First-principles data

optB88-vdW//rev-vdW-DF2 run on reaction Ni(CH2CHCH2)Cp(g) → Ni(s) + 11/2 C(s) + 5/2 CH4(g) (remark: this method missed its lab check, putting depositions too far uphill) finished: electronic reaction energy = -4.50 eV, reaction free energy with each gas at 1 bar (200 °C) = -5.22 eV, reaction free energy with each gas at 1 bar (300 °C) = -5.36 eV, reaction free energy with each gas at 1 bar (400 °C) = -5.49 eV
r2SCAN+rVV10//rev-vdW-DF2 run on reaction W(C6H6)2(g) + 12 O3(g) → W(s) + C6H6(g) + 6 CO2(g) + 3 H2(g) + 12 O2(g) (remark: this method missed its lab check, putting depositions too far uphill) finished: electronic reaction energy = -47.37 eV, reaction free energy with each gas at 1 bar (200 °C) = -53.62 eV, reaction free energy with each gas at 1 bar (300 °C) = -54.87 eV, reaction free energy with each gas at 1 bar (400 °C) = -56.11 eV
r2SCAN+rVV10//rev-vdW-DF2 run on the reaction Ru(Me-amd)2(CO)2(g) + 17/3 O3(g) → Ru(s) + 6 CO2(g) + 4 HCN(g) + 7 H2O(g), Me-amd: N,N'-dimethylacetamidinate (remark: this method missed its lab check, putting depositions too far uphill) finished: electronic reaction energy = -39.09 eV, reaction free energy with each gas at 1 bar (200 °C) = -46.35 eV, reaction free energy with each gas at 1 bar (300 °C) = -47.81 eV, reaction free energy with each gas at 1 bar (400 °C) = -49.26 eV
rev-vdW-DF2 run on gas-to-solid reaction forming one RuAl2(s) from Ru(CO)5(g) and 2 Al(C2H5)3(g), with 6 C2H4(g), 5 CO(g) and 3 H2(g) as by-products (remark: this method missed its lab check, putting depositions too far uphill) finished: electronic reaction energy = 6.68 eV, reaction free energy with each gas at 1 bar (200 °C) = -1.25 eV, reaction free energy with each gas at 1 bar (300 °C) = -2.68 eV, reaction free energy with each gas at 1 bar (400 °C) = -4.08 eV
RPBE//rev-vdW-DF2 run on reaction MoO2Br2(g) + 3/2 Si2Cl6(g) + 13/2 H2(g) → MoSi2(s) + SiBr2(g) + 9 HCl(g) + 2 H2O(g) (remark: this method missed its lab check, putting depositions too far uphill) finished: electronic reaction energy = 5.36 eV, reaction free energy with each gas at 1 bar (200 °C) = 3.28 eV, reaction free energy with each gas at 1 bar (300 °C) = 2.79 eV, reaction free energy with each gas at 1 bar (400 °C) = 2.31 eV
rev-vdW-DF2 run on reaction Pt(CH3)2(cod)(g) + 10 H2O(g) → Pt(s) + 10 CO(g) + 19 H2(g), cod: 1,5-cyclooctadiene (remark: this method missed its lab check, putting depositions too far uphill) finished: electronic reaction energy = 17.60 eV, reaction free energy with each gas at 1 bar (200 °C) = 2.28 eV, reaction free energy with each gas at 1 bar (300 °C) = -0.08 eV, reaction free energy with each gas at 1 bar (400 °C) = -2.48 eV
optB88-vdW//rev-vdW-DF2 run on reaction MoCp2Cl2(g) + 5/4 NH3(g) → Mo(s) + 7/4 CpH(g) + 5/4 HCN(g) + 2 HCl(g) (remark: this method missed its lab check, putting depositions too far uphill) finished: electronic reaction energy = 3.71 eV, reaction free energy with each gas at 1 bar (200 °C) = 1.18 eV, reaction free energy with each gas at 1 bar (300 °C) = 0.73 eV, reaction free energy with each gas at 1 bar (400 °C) = 0.29 eV
optB88-vdW//rev-vdW-DF2 run on the reaction Ti(CH3CH(CH3)O)4(g) + 2 Al(N(CH3)2)3(g) → TiAl(s) + AlH(N(CH3)2)2(g) + 4 CH3CHCH2(g) + 4 HCN(g) + 4 CO(g) + 23/2 H2(g) (remark: this method missed its lab check, putting depositions too far uphill) finished: electronic reaction energy = 23.61 eV, reaction free energy with each gas at 1 bar (200 °C) = 5.46 eV, reaction free energy with each gas at 1 bar (300 °C) = 2.37 eV, reaction free energy with each gas at 1 bar (400 °C) = -0.72 eV
optB88-vdW//rev-vdW-DF2 run on reaction CoCp2(g) + CH3CH2OH(g) → Co(s) + 2 CpH(g) + CH3CHO(g) (remark: this method missed its lab check, putting depositions too far uphill) finished: electronic reaction energy = 0.44 eV, reaction free energy with each gas at 1 bar (200 °C) = -0.45 eV, reaction free energy with each gas at 1 bar (300 °C) = -0.62 eV, reaction free energy with each gas at 1 bar (400 °C) = -0.77 eV
RPBE//rev-vdW-DF2 run on reaction ZrF4 (gas) + 7/2 (AlI3)2 (gas) + 21/2 H2 (gas) → ZrAl3 (solid) + 4 AlF (gas) + 21 HI (gas) (remark: this method missed its lab check, putting depositions too far uphill) finished: electronic reaction energy = 25.74 eV, reaction free energy with each gas at 1 bar (200 °C) = 17.64 eV, reaction free energy with each gas at 1 bar (300 °C) = 16.14 eV, reaction free energy with each gas at 1 bar (400 °C) = 14.66 eV
rev-vdW-DF2 run on reaction 1/2 [Cu(Me-amd)]2(g) + 1/2 chd(g) → Cu(s) + HMe-amd(g) + 1/2 C6H6(g), HMe-amd: N,N'-dimethylacetamidine, Me-amd: N,N'-dimethylacetamidinate, chd: 1,3-cyclohexadiene (remark: this method missed its lab check, putting depositions too far uphill) finished: electronic reaction energy = -0.79 eV, reaction free energy with each gas at 1 bar (200 °C) = -1.22 eV, reaction free energy with each gas at 1 bar (300 °C) = -1.31 eV, reaction free energy with each gas at 1 bar (400 °C) = -1.40 eV
RPBE//rev-vdW-DF2 run on reaction Ni(EtCp)2(g) + 5 H2(g) → Ni(s) + 7 C2H4(g) (remark: this method missed its lab check, putting depositions too far uphill) finished: electronic reaction energy = -0.03 eV, reaction free energy with each gas at 1 bar (200 °C) = -1.10 eV, reaction free energy with each gas at 1 bar (300 °C) = -1.43 eV, reaction free energy with each gas at 1 bar (400 °C) = -1.73 eV
optB88-vdW//rev-vdW-DF2 run on reaction Ti(N(CH3)2)2Cl2(g) + 3 SiH3Cl(g) → TiSi2(s) + 2 CH3NCH2(g) + SiCl2(g) + 4 H2(g) + 3 HCl(g) (remark: this method missed its lab check, putting depositions too far uphill) finished: electronic reaction energy = 6.77 eV, reaction free energy with each gas at 1 bar (200 °C) = 2.70 eV, reaction free energy with each gas at 1 bar (300 °C) = 1.97 eV, reaction free energy with each gas at 1 bar (400 °C) = 1.23 eV
rev-vdW-DF2 run on the reaction Ni(Me-amd)2(g) + Al(CH3)3(g) → NiAl(s) + CH3NC(CH3)NCH2(g) + CH3CHNCH3(g) + 3/2 C2H4(g) + HCN(g) + 5/2 H2(g), Me-amd: N,N'-dimethylacetamidinate (remark: this method missed its lab check, putting depositions too far uphill) finished: electronic reaction energy = 2.58 eV, reaction free energy with each gas at 1 bar (200 °C) = -1.10 eV, reaction free energy with each gas at 1 bar (300 °C) = -1.74 eV, reaction free energy with each gas at 1 bar (400 °C) = -2.37 eV
optB88-vdW//rev-vdW-DF2 run on reaction of 5 Mo(C6H6)2(g) with 6 SiH3Cl(g) to give Mo5Si3(s), 10 C6H6(g), 3 SiCl2(g) and 9 H2(g) (remark: this method missed its lab check, putting depositions too far uphill) finished: electronic reaction energy = -6.91 eV, reaction free energy with each gas at 1 bar (200 °C) = -14.39 eV, reaction free energy with each gas at 1 bar (300 °C) = -15.86 eV, reaction free energy with each gas at 1 bar (400 °C) = -17.34 eV
RPBE//rev-vdW-DF2 run on reaction Zr(CH3)2Cp2(g) + Si2H6(g) → ZrSi2(s) + CpH(g) + 7/2 C2H4(g) + H2(g) (remark: this method missed its lab check, putting depositions too far uphill) finished: electronic reaction energy = 0.37 eV, reaction free energy with each gas at 1 bar (200 °C) = -1.81 eV, reaction free energy with each gas at 1 bar (300 °C) = -2.28 eV, reaction free energy with each gas at 1 bar (400 °C) = -2.74 eV
rev-vdW-DF2 run on reaction 3 AlH3(N(CH3)3)(g) + IrF6(g) → Ir(s) + 3 AlHF2(g) + 3 N(CH3)3(g) + 3 H2(g) (remark: this method missed its lab check, putting depositions too far uphill) finished: electronic reaction energy = -12.55 eV, reaction free energy with each gas at 1 bar (200 °C) = -16.22 eV, reaction free energy with each gas at 1 bar (300 °C) = -16.93 eV, reaction free energy with each gas at 1 bar (400 °C) = -17.63 eV
optB88-vdW//rev-vdW-DF2 run on reaction 7/4 TiI4(g) + 4 Si2Cl6(g) → TiSi(s) + 3/4 TiCl4(g) + 7 SiCl3I(g) (remark: this method missed its lab check, putting depositions too far uphill) finished: electronic reaction energy = 0.92 eV, reaction free energy with each gas at 1 bar (200 °C) = -0.50 eV, reaction free energy with each gas at 1 bar (300 °C) = -0.77 eV, reaction free energy with each gas at 1 bar (400 °C) = -1.02 eV
RPBE//rev-vdW-DF2 run on reaction Ti(CH3)2Cp2(g) + (CH3)2NNH2(g) → TiN(s) + 2 CpH(g) + CH3NCH2(g) + CH3(g) + CH4(g) (remark: this method missed its lab check, putting depositions too far uphill) finished: electronic reaction energy = -0.78 eV, reaction free energy with each gas at 1 bar (200 °C) = -3.33 eV, reaction free energy with each gas at 1 bar (300 °C) = -3.79 eV, reaction free energy with each gas at 1 bar (400 °C) = -4.24 eV
RPBE//rev-vdW-DF2 run on 5 Ti(N(CH3)2)4 + 9 SiH2Cl2 → Ti5Si3 + 6 SiHCl3 + 20 CH3NCH2 + 16 H2 (Ti5Si3 solid, all other species gaseous) (remark: this method missed its lab check, putting depositions too far uphill) finished: electronic reaction energy = 21.66 eV, reaction free energy with each gas at 1 bar (200 °C) = 0.15 eV, reaction free energy with each gas at 1 bar (300 °C) = -3.59 eV, reaction free energy with each gas at 1 bar (400 °C) = -7.36 eV
RPBE//rev-vdW-DF2 run on reaction 9 Cu(hfac)(vtms)(g) + 67 [Al(CH3)2Cl]2(g) + 117/2 H2(g) → Cu9Al4(s) + 63 AlH(CH3)2(g) + 67 Al(CH3)Cl2(g) + 9 vtms(g) + 18 C2H2(g) + 18 CO(g) + 66 CH3(g) + 54 HF(g), hfac: hexafluoroacetylacetonate, vtms: vinyltrimethylsilane, SiC5H12 (remark: this method missed its lab check, putting depositions too far uphill) finished: electronic reaction energy = 229.66 eV, reaction free energy with each gas at 1 bar (200 °C) = 83.10 eV, reaction free energy with each gas at 1 bar (300 °C) = 55.32 eV, reaction free energy with each gas at 1 bar (400 °C) = 27.82 eV
optB88-vdW//rev-vdW-DF2 run on reaction Ru(tmm)(CO)3(g) + AlH(CH3)2(g) → RuAl(s) + 2 CH3CCH(g) + 3 CO(g) + 5/2 H2(g), tmm: trimethylenemethane (remark: this method missed its lab check, putting depositions too far uphill) finished: electronic reaction energy = 4.59 eV, reaction free energy with each gas at 1 bar (200 °C) = 0.51 eV, reaction free energy with each gas at 1 bar (300 °C) = -0.22 eV, reaction free energy with each gas at 1 bar (400 °C) = -0.95 eV
RPBE//rev-vdW-DF2 run on the reaction 3 Mo(N(CH3)2)4(g) + SiH3N(CH3)2(g) → Mo3Si(s) + 8 HN(CH3)2(g) + 5 CH3NCH2(g) (remark: this method missed its lab check, putting depositions too far uphill) finished: electronic reaction energy = -2.04 eV, reaction free energy with each gas at 1 bar (200 °C) = -8.80 eV, reaction free energy with each gas at 1 bar (300 °C) = -10.17 eV, reaction free energy with each gas at 1 bar (400 °C) = -11.53 eV
rev-vdW-DF2 run on reaction 3 Hf(N(CH3)2)3Cp(g) + 3 N2H4(g) → Hf3N4(s) + 3 CpH(g) + 9/2 C2H4(g) + 9 HCN(g) + 15 H2(g) + 2 NH3(g) (remark: this method missed its lab check, putting depositions too far uphill) finished: electronic reaction energy = 15.88 eV, reaction free energy with each gas at 1 bar (200 °C) = -6.59 eV, reaction free energy with each gas at 1 bar (300 °C) = -10.35 eV, reaction free energy with each gas at 1 bar (400 °C) = -14.13 eV